First-principles data

We ran HSE06 + transition-state theory with a kT/h prefactor on a germanium dangling bond with two Si back-bonds and one Ge back-bond near the SiO$_{2}$/Si$_{0.5}$Ge$_{0.5}$(001) interface, Si$_{0.5}$Ge$_{0.5}$ relaxed (1.4 Å into the Si0.5Ge0.5 from interface 1, total charge +1, reaction: Ge-H + H in a bond of the channel → bare Ge + H2) (remark: one path at one site in one model; this method missed its lab check) and found that its log10 of the zero-point-corrected forward rate per second (at 125 °C) is 4.3, its log10 of the zero-point-corrected forward rate per second (at 400 °C) is 8.0, its log10 of the zero-point-corrected reverse rate per second (at 125 °C) is 2.8 and its log10 of the zero-point-corrected reverse rate per second (at 400 °C) is 7.1.
When a Si dangling bond (backed by three Si, a centre of the Pb family) near the interface of SiO$_{2}$/Si$_{0.75}$Ge$_{0.25}$(110) strained to Si (0.7 Å into the Si0.75Ge0.25 from interface 2, total charge 0, reaction: Si-H → H in one of that atom's back bonds) is calculated with HSE06 + transition-state theory with a kT/h prefactor (remark: one path at one site in one model; this method missed its lab check), the log10 of the zero-point-corrected forward rate per second (at 125 °C) is -12.0 and the log10 of the zero-point-corrected forward rate per second (at 400 °C) is -1.6.
When a regular Si-O bond near the interface of Si$_{4}$O$_{5}$N$_{2}$ on Si(001) (1.3 Å into the Si from interface 2, total charge 0, reaction: Si-O + H2 → Si-H + H-O) is calculated with r2SCAN + transition-state theory with a kT/h prefactor (remark: one path at one site in one model; not checked against measurements), the log10 of the zero-point-corrected forward rate per second (at 125 °C) is -1.1, the log10 of the zero-point-corrected forward rate per second (at 400 °C) is 4.9, the log10 of the zero-point-corrected reverse rate per second (at 125 °C) is 1.0 and the log10 of the zero-point-corrected reverse rate per second (at 400 °C) is 6.1.
We ran HSE06 + transition-state theory with a kT/h prefactor on a near-interface Si dangling bond backed by three Si, HfSiO$_{4}$ on Si(001) (0.6 Å into the Si from interface 1, the upper (001) face of Si against HfSiO4, total charge 0, reaction: Si-H → H in one of that atom's back bonds) (remark: one path at one site in one model; this method missed its lab check) and found that its log10 of the zero-point-corrected forward rate per second (at 125 °C) is -8.9 and its log10 of the zero-point-corrected forward rate per second (at 400 °C) is 0.2.
We ran r2SCAN + transition-state theory with a kT/h prefactor on the •C≡Si3 defect near the interface of SiO$_{2}$ on polar-face 4H-SiC in model 4 (0.7 Å into the 4H-SiC from interface 2, the C face, (000-1), of 4H-SiC against SiO2, total charge 0, reaction: C• + H2 → C-H + H) (remark: one path at one site in one model; the same calculation in HSE06 missed its lab check) and found that its log10 of the zero-point-corrected forward rate per second (at 125 °C) is 8.9, its log10 of the zero-point-corrected forward rate per second (at 400 °C) is 10.8, its log10 of the zero-point-corrected reverse rate per second (at 125 °C) is 10.8 and its log10 of the zero-point-corrected reverse rate per second (at 400 °C) is 11.9.
When an N DB with two Ga back bonds and one Al back bond near the Si$_{3}$N$_{4}$/Al$_{0.25}$Ga$_{0.75}$N interfaces on the polar faces (0.9 Å into the Al0.25Ga0.75N from interface 2, the N face, (000-1), of Al0.25Ga0.75N against Si3N4, total charge 0, reaction: N-H + H′2 → N-H′ + HH′) is calculated with HISS + transition-state theory with a kT/h prefactor (remark: one path at one site in one model; not checked against measurements), the log10 of the zero-point-corrected forward rate per second (at 125 °C) is -14.6, the log10 of the zero-point-corrected forward rate per second (at 400 °C) is -3.2, the log10 of the zero-point-corrected reverse rate per second (at 125 °C) is -14.6 and the log10 of the zero-point-corrected reverse rate per second (at 400 °C) is -3.1.
We ran r2SCAN + transition-state theory with a kT/h prefactor on a regular Ge-O bond near the interface of GeO$_{2}$ on Ge(001) (1.4 Å into the amorphous GeO2 from interface 1, total charge 0, reaction: Ge-O + H2 → Ge-H + H-O) (remark: one path at one site in one model; may include a change elsewhere in the stack; not checked against measurements) and found that its log10 of the zero-point-corrected forward rate per second (at 125 °C) is -6.5, its log10 of the zero-point-corrected forward rate per second (at 400 °C) is 1.7, its log10 of the zero-point-corrected reverse rate per second (at 125 °C) is -6.7 and its log10 of the zero-point-corrected reverse rate per second (at 400 °C) is 1.5.
When an O vacancy near the interface of monoclinic ZrO2(001) on amorphous SiO2 (0.2 Å into the monoclinic ZrO2 from interface 1, total charge 0, reaction: the O vacancy + H2 → 2 H on its cations) is calculated with r2SCAN + transition-state theory with a kT/h prefactor (remark: one path at one site in one model; not checked against measurements), the log10 of the zero-point-corrected forward rate per second (at 125 °C) is 4.2, the log10 of the zero-point-corrected forward rate per second (at 400 °C) is 8.0, the log10 of the zero-point-corrected reverse rate per second (at 125 °C) is -6.6 and the log10 of the zero-point-corrected reverse rate per second (at 400 °C) is 1.6.
We ran HISS + transition-state theory with a kT/h prefactor on a Ga dangling bond (backed by three As) near the interface of Al2O3 on In0.5Ga0.5As(110) (1.2 Å into the In0.5Ga0.5As from interface 1, the upper (110) face of In0.5Ga0.5As against Al2O3, total charge 0, reaction: Ga• + H2 → Ga-H + H) (remark: one path at one site in one model; the released atom ends up bonded, not free; not checked against measurements) and found that its log10 of the zero-point-corrected forward rate per second (at 125 °C) is 3.6 and its log10 of the zero-point-corrected forward rate per second (at 400 °C) is 7.7.
When near-interfacial V_O in an amorphous Al$_{2}$O$_{3}$/SiO$_{2}$ bilayer, both layers amorphous (0.9 Å into the amorphous SiO2 from interface 1, total charge 0, reaction: Si-Si + H2O → Si-OH + H-Si) is calculated with HSE06 + transition-state theory with a kT/h prefactor (remark: one path at one site in one model; an end point may not be fully relaxed; more than one step, with one saddle converged; not checked against measurements), the log10 of the zero-point-corrected forward rate per second (at 125 °C) is -10.4 and the log10 of the zero-point-corrected forward rate per second (at 400 °C) is -0.7.